1. orthorhombic intermetallic UIrPb₂ (Immm): DFT-PBEsol formation energy 0.22 eV per atom
2. monoclinic SrSnN₂O₈ (C2/m): DFT-PBEsol formation energy -0.97 eV per atom
3. monoclinic strontium lithium titanium selenide (Sr₂Li₂TiSe₅) (C2/m): DFT-PBEsol formation energy -1.49 eV per atom
4. monoclinic iron molybdenum telluride (Fe₂MoTe₆) (C2/m): rVV10 (remark: doubtful: the cells may differ in a second way, such as a distortion that only some of them made, so their differences needn't come from the stated change) formation energy -0.03 eV per atom
5. rhombohedral ordered Sb₂S₀.₅Se₁.₅Te (R3m): rev-vdW-DF2 formation energy -0.22 eV per atom
6. Th4N2Sb2SO (C222): DFT-r2SCAN formation energy -1.99 eV per atom
7. orthorhombic BeHg₃Se₃Te (Amm2): MACE-MPA-0+D3(BJ) (machine-learned potential) formation energy -0.17 eV per atom
8. orthorhombic Ga₂B₂NAs₃ (Amm2): rSCAN (remark: doubtful: it includes the strain energy of another functional's geometry) formation energy 0.11 eV per atom
9. orthorhombic TiSTe (I2₁2₁2₁): DFT-r2SCAN formation energy -0.88 eV per atom
10. triclinic C₆H₆Br₂N₂O (P-1): N12 (remark: doubtful: it includes the strain energy of another functional's geometry) formation energy -0.23 eV per atom
11. orthorhombic Cs₂Tl₂NiPdSe₄ (Pmm2): r²SCAN+rVV10 formation energy -0.69 eV per atom
12. TiCo2PtSi5 (P3m1): PET-OMat-S (machine-learned potential) formation energy -0.55 eV per atom
13. monoclinic Ag₂CdGeSSe₃ (Cm): DFT-r2SCAN formation energy -0.38 eV per atom
14. monoclinic ordered Ba₀.₅Sr₀.₅CoRh₂In₄ (P2/m): DFT-r2SCAN formation energy -0.31 eV per atom
15. cubic Ag₃PO₄ (P-43m): PBEsol+D3(BJ) formation energy -0.95 eV per atom; vs measured: Ag3PO4 (cubic, P-43n): formation enthalpy -990 kJ/mol (298 K)
16. triclinic iridium rhodium sulfide (Ir₂RhS₈) (P-1): rSCAN (remark: doubtful: it includes the strain energy of another functional's geometry) formation energy -0.46 eV per atom